Formula; System; Method; Remark; Result
platinum cluster (n = 2) on a bare monoclinic-phase HfO2(-111) substrate; best structure from the search, no reaction with the substrate; rev-vdW-DF2; "the same calculation in r2SCAN+rVV10 missed its lab check; rests on an intact structure that is metastable against reacting with the surface; a lower structure may have been missed"; "−E_form per atom of the adsorbed cluster, relative to isolated adatoms (positive = stable) 0.56 eV; energy required to detach a single atom from the cluster onto the bare surface as an isolated adatom 1.12 eV"
Cu_5 cluster on α-cristobalite SiO2(101) (4.9 NH2/nm²); best structure from the search, no reaction with the substrate; PBEsol; "the same calculation in r2SCAN+rVV10 missed its lab check; may include a change of the surface itself; the surface is metastable, as it has a lower form"; "−E_form per atom of the adsorbed cluster, relative to isolated adatoms (positive = stable) 1.33 eV; energy required to detach a single atom from the cluster onto the bare surface as an isolated adatom 1.59 eV; formation energy per metal atom (reference: bulk metal) 1.69 eV; average binding energy per atom of the supported cluster, free-atom reference (positive = bound) 2.38 eV; energy to split into supported clusters of 3 and 2 atoms 1.54 eV"
Al_4 supported on single-layer h-BN; best structure from the search, no reaction with the substrate; r2SCAN+rVV10; this method missed its lab check; "−E_form per atom of the adsorbed cluster, relative to isolated adatoms (positive = stable) 1.46 eV; energy required to detach a single atom from the cluster onto the bare surface as an isolated adatom 2.17 eV; formation energy per metal atom (reference: bulk metal) 1.98 eV; average binding energy per atom of the supported cluster, free-atom reference (positive = bound) 1.76 eV; energy to split into supported clusters of 2 and 2 atoms 2.72 eV"
2-atom Pd cluster on bare Ti-terminated TiN(111); best structure from the search, no reaction with the substrate; r2SCAN+rVV10; "this method missed its lab check; the program warned about an electronic state; the slab's magnetism may be an artefact"; "−E_form per atom of the adsorbed cluster, relative to isolated adatoms (positive = stable) 0.06 eV; energy required to detach a single atom from the cluster onto the bare surface as an isolated adatom 0.12 eV; average binding energy per atom of the supported cluster, free-atom reference (positive = bound) 5.07 eV"